Relaxed structures from a DFT study of In on Hf's site near the interface of amorphous HfO2 on amorphous In3GaZn2O8

They can include metastable forms and reference structures, such as a clean host or a free molecule. Learned potentials proposed many of the starting structures, and made any amorphous part.

A periodic cell (Ga20Hf79In61O320Zn40, net moment 1 μB), relaxed in HSE06:
520
Lattice="11 11 0 -11 11 0 0 0 26.6804" pbc="T T T"
O 4.321 5.782 0.334
In 1.706 9.247 0.272
O 4.318 16.785 0.323
In 1.699 20.238 0.256
O -5.965 11.025 0.531
O 5.029 11.036 0.541
Ga 0.833 4.07 0.75
O -7.54 8.289 0.717
O 3.462 8.289 0.725
Ga 0.831 15.069 0.766
O -0.494 5.387 0.921
O -0.502 16.386 0.904
In -1.353 1.814 0.952
In -1.38 12.821 0.96
O 0.397 7.784 1.122
Zn -5.941 12.884 1.102
Zn 5.048 12.893 1.112
O 0.386 18.787 1.114
O -3.977 5.307 1.426
Zn -4.107 7.396 1.424
Zn 6.899 7.396 1.421
O -3.981 16.311 1.435
O -3.581 9.648 1.478
O 7.423 9.668 1.464
O -2.151 7.344 1.572
O -2.15 18.355 1.59
In -1.399 9.39 1.796
In -1.393 20.394 1.79
O 0.597 2.581 1.907
O 0.692 10.212 1.908
In -9.095 11.939 1.919
O 0.6 13.595 1.938
O 0.693 21.217 1.894
O 1.932 5.059 1.971
In -6.16 9.518 1.957
In 4.848 9.518 1.959
In 1.89 11.942 1.965
O 1.931 16.07 1.972
In 3.652 6.527 2.115
In 3.648 17.53 2.106
Zn -3.797 11.41 2.275
Zn 7.209 11.42 2.274
In -2.111 16.269 2.349
In -2.112 5.266 2.353
Ga 0.722 6.453 2.401
O -7.445 13.154 2.433
O 3.552 13.154 2.446
Zn -5.076 15.129 2.434
Zn 5.927 15.134 2.439
Ga 0.72 17.466 2.395
O -1.775 11.405 2.484
O 9.228 11.409 2.482
O -4.566 13.283 2.513
O 6.437 13.288 2.515
O -1.83 3.208 2.778
O -5.634 7.627 2.761
O 5.371 7.628 2.763
O -1.838 14.207 2.772
O -7.895 10.413 2.925
O 3.107 10.405 2.934
Zn 3.017 3.818 3.273
O 2.104 7.353 3.271
Zn 3.016 14.823 3.277
O 2.104 18.366 3.263
O 4.599 5.036 3.448
O 4.597 16.041 3.443
O -5.239 10.707 3.546
O 5.768 10.709 3.545
O -0.517 5.971 3.658
In 1.519 9.246 3.696
O -0.512 16.968 3.653
In 1.518 20.258 3.692
Zn -6.796 11.847 3.846
Zn 4.21 11.843 3.849
O -0.759 9.096 3.887
O -0.753 20.103 3.886
In -0.004 3.354 4.004
Zn -3.246 13.435 3.966
Zn 7.757 13.437 3.972
In -0.003 14.353 4.003
O -3.115 5.629 4.243
O -3.107 16.63 4.245
O 0.644 1.287 4.317
O 0.651 12.274 4.309
In -1.074 11.117 4.521
In 9.927 11.122 4.521
In -5.25 6.583 4.663
In 5.759 6.58 4.662
In -1.785 7.388 4.668
In -1.779 18.391 4.662
O 1.843 3.988 4.763
O 1.843 14.986 4.767
O -3.741 8.1 4.873
O 7.265 8.1 4.874
O -3.005 11.679 4.946
O 7.996 11.681 4.95
In -4.387 9.941 5.32
In 6.617 9.941 5.319
O -7.545 12.314 5.508
O 3.455 12.313 5.507
O -1.202 3.684 5.645
O -1.202 14.672 5.643
O 3.817 6.904 5.673
O -9.173 9.301 5.743
O 1.826 9.292 5.745
O -3.939 14.098 5.683
O 7.06 14.098 5.688
O 3.811 17.907 5.675
Ga -2.916 4.656 5.856
Ga -2.911 15.654 5.854
In 2.595 5.256 6.219
In 2.592 16.257 6.221
O -6.278 9.708 6.325
O 4.722 9.707 6.318
In -9.487 12.107 6.255
In 1.513 12.104 6.251
O -4.692 5.519 6.354
O -4.687 16.516 6.355
Ga -7.669 8.47 6.515
Ga 3.335 8.466 6.512
O -0.37 11.015 6.529
O 10.63 11.016 6.532
O -1.108 18.902 6.548
O -1.117 7.907 6.551
Ga -6.756 11.405 6.915
Ga 4.245 11.402 6.912
In -3.386 12.426 6.947
Zn -5.495 14.598 6.874
Zn 5.502 14.598 6.88
Zn 0.296 9.154 6.974
In 7.612 12.424 6.956
Zn 0.297 20.158 6.975
O -3.58 10.363 7.205
O 7.415 10.36 7.207
O -5.444 12.572 7.403
O 5.553 12.572 7.401
O 3.831 4.258 7.495
O -2.198 5.298 7.46
O 1.017 5.495 7.489
O 3.828 15.263 7.498
O -2.19 16.293 7.458
O 1.011 16.495 7.487
In -0.434 3.959 7.664
In -0.433 14.955 7.665
O 0.839 2.235 7.921
Ga -1.86 7.03 7.944
O -8.275 11.28 7.918
O 2.724 11.275 7.912
O 0.838 13.232 7.917
Ga -1.848 18.024 7.941
O -1.931 2.301 8.071
O -1.935 13.3 8.074
Zn -4.642 6.055 8.171
O 2.816 8.098 8.246
Zn -4.628 17.046 8.175
O 2.808 19.104 8.249
In -0.709 11.564 8.565
In 10.294 11.569 8.568
O -3.468 7.551 8.744
O -3.457 18.54 8.744
O -4.664 15.075 8.815
O 6.327 15.085 8.814
O 0.471 9.752 8.861
O 0.468 20.753 8.866
Zn 1.475 6.706 8.978
Zn 1.47 17.709 8.974
In 7.027 9.64 9.086
In -3.971 9.66 9.091
O -0.593 7.007 9.286
Zn 2.133 12.916 9.344
O -0.587 18.006 9.291
Zn -5.578 12.318 9.415
Zn 5.419 12.314 9.413
Zn -8.871 12.922 9.358
In 4.307 4.461 9.539
In -8.392 9.778 9.53
In 2.612 9.77 9.522
In 4.3 15.465 9.544
O -5.981 10.386 9.587
O 5.014 10.381 9.578
In -2.987 3.353 9.75
O -1.966 10.032 9.736
O 9.028 10.034 9.734
O -3.712 12.239 9.742
O 7.285 12.256 9.731
O -0.973 4.224 9.79
O -5.741 6.425 9.828
O 5.272 6.411 9.833
In -2.982 14.341 9.755
O -0.972 15.224 9.796
O -7.015 13.452 9.891
O 3.981 13.452 9.881
O 2.665 5.642 10.253
Ga -0.5 8.785 10.251
O 2.651 16.645 10.251
Ga -0.505 19.791 10.257
O -0.581 1.189 10.519
O -0.586 12.191 10.514
O 1.33 8.021 10.702
O -8.688 11.439 10.746
O 2.316 11.436 10.731
O 1.33 19.032 10.714
Ga -1.207 5.891 10.775
Ga -1.203 16.892 10.781
In 7.001 7.035 11
In -4.005 7.052 10.983
In 3.776 7.171 11.133
In 3.757 18.182 11.124
O 1.648 2.957 11.183
O -3.001 5.263 11.164
O -4.335 9.081 11.177
O 6.641 9.054 11.157
In 8.518 11.573 11.247
O 1.647 13.952 11.19
O -2.991 16.253 11.183
O -1.841 7.649 11.318
In -2.479 11.562 11.261
O -1.837 18.651 11.32
O -7.423 9.146 11.545
O 3.569 9.137 11.546
Ga -5.831 10.127 11.549
Ga 5.163 10.116 11.538
In -0.392 3.021 11.577
In -0.394 14.019 11.577
O -2.489 2.698 11.772
Zn -10.252 11.374 11.844
Zn 0.751 11.369 11.819
O -2.489 13.69 11.777
In -7.439 12.914 11.921
In 3.558 12.913 11.91
O 4.051 4.053 12.131
In 2.036 4.771 12.109
O -0.2 9.673 12.069
O 4.042 15.061 12.107
In 2.029 15.771 12.112
O -0.212 20.678 12.083
O -0.127 5.222 12.162
O -5.565 11.889 12.234
O 5.424 11.882 12.21
O -0.127 16.227 12.174
O -5.608 6.757 12.538
O 5.393 6.742 12.552
In 1.323 8.317 12.774
In 1.305 19.317 12.786
Zn -2.954 4.209 12.905
Zn -2.954 15.193 12.917
O 8.057 10.688 13.023
In -1.877 8.775 13.074
O -2.882 10.71 13.076
O -0.159 12.504 13.14
In -1.896 19.784 13.078
O -0.163 1.517 13.155
O 2.588 6.586 13.171
O 2.575 17.587 13.169
Ga 4.98 5.089 13.288
Ga 4.971 16.102 13.262
O -8.361 12.019 13.572
O 2.641 11.993 13.556
O -5.78 9.867 13.673
O 5.226 9.86 13.664
O -0.3 7.488 13.849
O 6.394 15.121 13.807
O -4.585 15.133 13.856
O -0.318 18.487 13.869
O 1.239 3.936 13.954
Zn 5.882 8.046 13.988
Zn -5.128 8.055 13.976
O 1.226 14.919 13.965
O -3.271 7.739 14.096
O -3.267 18.672 14.062
Hf -4.64 11.446 14.223
Hf 6.358 11.45 14.184
Zn -7.614 10.369 14.322
Zn 3.393 10.351 14.323
O -1.8 4.597 14.414
Hf -0.027 5.579 14.364
O -1.757 15.519 14.425
Hf -0.026 16.58 14.372
O -8.765 8.779 14.635
O 2.237 8.768 14.638
Zn -1.218 11.673 14.642
Hf 1.201 2.035 14.686
Zn 9.791 11.752 14.699
Hf 1.209 13.001 14.66
O 4.312 5.313 15.019
O 4.307 16.316 14.994
O -5.752 12.962 15.136
O 5.209 12.963 15.086
Hf 3.124 7.002 15.336
Hf 3.13 18.01 15.332
O 0.487 10.914 15.354
O -10.502 10.967 15.378
O 8.061 11.52 15.368
O -2.939 11.593 15.398
Zn -2.714 6.732 15.581
Zn -2.731 17.732 15.607
O -0.545 2.455 15.663
O -6.112 7.99 15.667
O 4.872 8.011 15.668
O -0.533 13.359 15.663
O 1.479 5.928 15.818
Hf -5.181 14.945 15.826
Hf 5.812 14.932 15.776
O 1.469 16.935 15.812
O -0.993 5.964 16.243
O -5.126 10.779 16.184
O 5.854 10.813 16.156
O -8.533 13.383 16.238
O 2.464 13.365 16.219
O -7.867 10.729 16.275
O 3.13 10.721 16.276
O -1.03 16.918 16.288
Hf -1.73 3.88 16.437
O -4.074 5.494 16.391
O 7.478 13.858 16.393
Hf -1.644 14.793 16.403
O -4.127 16.55 16.438
O -3.496 13.917 16.495
Hf 1.378 9.739 16.667
Hf -9.622 9.759 16.664
Hf 4.328 12.249 16.83
Hf -6.663 12.227 16.859
O 7.587 8.063 16.983
O -3.356 7.97 17.062
Hf -5.192 8.951 17.196
Hf 5.76 9.037 17.169
O 2.492 18.847 17.243
O 2.473 7.852 17.261
Hf -3.217 11.961 17.342
Hf 7.779 11.972 17.306
O 4.622 14.433 17.331
O -0.202 19.318 17.335
O -0.215 8.313 17.379
O -6.371 14.429 17.367
O 0.151 4.138 17.596
Hf 0.635 6.43 17.639
O 9.464 10.745 17.633
O 0.158 15.085 17.578
O -1.541 10.738 17.679
Hf 0.683 17.463 17.658
Hf 2.039 3.336 17.919
Hf 2.051 14.338 17.895
O -1.754 2.126 18.231
O -2.357 4.697 18.207
O -2.332 15.742 18.224
Hf -1.964 8.842 18.347
O -5.055 12.296 18.332
O 5.936 12.316 18.3
O -1.752 13.153 18.269
Hf -4.094 17.212 18.348
Hf -1.965 19.861 18.278
Hf -3.917 6.047 18.353
O -5.687 7.412 18.433
O 5.271 7.454 18.425
O -6.507 9.914 18.522
O 4.467 9.947 18.537
O -3.783 10.051 18.525
O 7.203 10.083 18.506
O -9.712 10.701 18.453
O 1.298 10.686 18.463
O 2.178 5.215 18.709
O -7.634 12.886 18.681
O 3.374 12.905 18.675
O 2.209 16.202 18.691
O 0.905 2.16 19.123
O 0.926 13.145 19.121
Hf -0.513 0.594 19.214
Hf -0.492 11.583 19.234
O -4.934 15.799 19.295
O 5.982 15.825 19.321
Hf -0.943 3.708 19.431
Hf -7.381 8.161 19.39
Hf 3.572 8.202 19.416
Hf 5.24 14.016 19.447
O -0.274 16.83 19.424
O -2.688 18.259 19.364
O -0.317 5.904 19.506
O -2.649 7.226 19.501
Hf -5.745 14.004 19.477
Hf -0.843 14.677 19.509
O 1.497 18.727 19.689
O 1.491 7.755 19.757
O -0.979 20.523 19.94
O -0.976 9.528 19.992
Hf -5.114 10.699 20.04
Hf 5.906 10.72 20.042
Hf -8.509 11.685 20.092
Hf 2.517 11.689 20.082
O 6.823 13.451 20.511
Hf 1.519 5.803 20.633
O -4.187 13.482 20.563
Hf 1.532 16.799 20.637
O -1.168 1.968 20.688
O -2.293 4.522 20.722
O 3.62 6.597 20.651
O -8.301 9.714 20.726
O -6.485 12.047 20.729
O 4.523 12.052 20.726
O -1.117 12.935 20.725
O -2.221 15.446 20.749
O 3.613 17.582 20.662
O 2.716 9.726 20.751
O -5.946 9.037 20.903
O 5.065 9.053 20.905
O 0.485 4.015 21.029
O -10.372 11.2 20.989
O 0.662 11.192 21.002
O 0.576 14.969 21.035
Hf -1.706 6.361 21.142
O -6.735 14.716 21.13
In -1.724 17.409 21.052
Hf 0.697 9.094 21.208
O 4.3 14.698 21.153
Hf 0.683 20.066 21.168
O -3.692 10.636 21.394
O 7.321 10.638 21.394
O -8.701 12.931 21.718
O 2.324 12.909 21.729
O 0.147 18 21.843
O 0.096 7.005 21.881
Hf 7.493 14.498 21.998
Hf -3.476 14.554 22.046
Hf 0.317 2.155 22.071
O -2.963 7.616 22.108
Hf 0.356 13.123 22.111
O -2.998 18.596 22.136
Hf 4.363 5.506 22.235
Hf 4.384 16.499 22.235
O -4.595 5.212 22.393
O -4.642 16.229 22.359
O 2.236 5.657 22.531
O 2.26 16.643 22.537
Hf -7.114 9.144 22.599
Hf 3.905 9.15 22.609
Hf -2.805 9.53 22.683
Hf 8.199 9.497 22.669
Hf -6.838 13.16 22.654
Hf 4.169 13.155 22.663
O 1.961 8.578 22.829
O -0.787 9.417 22.799
O 1.951 19.577 22.814
O -0.783 20.405 22.779
O -2.147 5.362 23.074
O -6.799 11.04 23.115
O 4.22 11.043 23.129
O -2.298 16.219 23.197
O -2.099 2.619 23.271
O -6.213 7.379 23.27
O 4.782 7.383 23.282
O -4.814 13.39 23.298
O 6.204 13.363 23.258
O -2.106 13.569 23.326
O 4.008 4.054 23.629
O 4.038 15.052 23.639
O 0.594 0.687 23.709
O 0.614 11.663 23.739
O 0.426 3.257 23.81
Hf -3.741 6.583 23.806
Hf 1.342 6.882 23.831
O 0.439 14.232 23.835
Hf -3.764 17.571 23.798
Hf 1.319 17.875 23.802
O -3.728 8.636 24.275
O 7.263 8.655 24.28
O -2.397 10.898 24.275
O 8.617 10.907 24.251
Hf -1.282 4.215 24.547
O -7.789 12.827 24.556
O 3.218 12.83 24.571
Hf -1.28 15.166 24.57
Hf -0.497 10.246 24.702
Hf -3.479 12.704 24.696
Hf 7.547 12.696 24.671
Hf -0.485 21.253 24.673
O -7.264 9.208 24.842
O -0.072 5.917 24.907
O 3.741 9.214 24.857
O -4.869 11.181 24.943
O -0.115 16.919 24.872
O -5.252 5.811 25.004
O 5.721 5.784 25.003
O 2.8 6.32 25.045
O 6.139 11.206 24.956
O 2.789 17.318 25.036
Hf 1.171 1.91 25.249
O 0.585 8.511 25.246
O 0.583 19.509 25.228
Hf -6.875 11.12 25.262
Hf 4.132 11.126 25.277
Hf 1.182 12.884 25.289
O -2.967 3.509 25.472
O -2.587 6.242 25.484
O -2.643 17.302 25.537
Hf 3.863 4.343 25.604
Hf -6.527 7.398 25.587
Hf 4.479 7.4 25.6
O -2.935 14.469 25.568
Hf 3.839 15.348 25.606
Hf -3.709 9.886 26.081
Hf 7.303 9.888 26.069
O -0.148 0.576 26.178
O -0.406 3.126 26.203
O -1.706 9.14 26.224
O -0.158 11.556 26.206
O -0.384 14.094 26.235
O -1.695 20.159 26.219
O 2.166 3.517 26.275
Zn -4.244 4.686 26.303
O 2.164 14.51 26.292
Zn -4.213 15.71 26.299
Hf -0.979 7.106 26.369
O -5.729 14.191 26.405
O 5.256 14.208 26.419
Hf -0.995 18.107 26.354
O -8.624 11.295 26.501
O 2.372 11.306 26.516
O -4.974 8.306 26.561
O 6.029 8.313 26.566
O 7.959 11.97 26.631
O -3.064 11.935 26.656
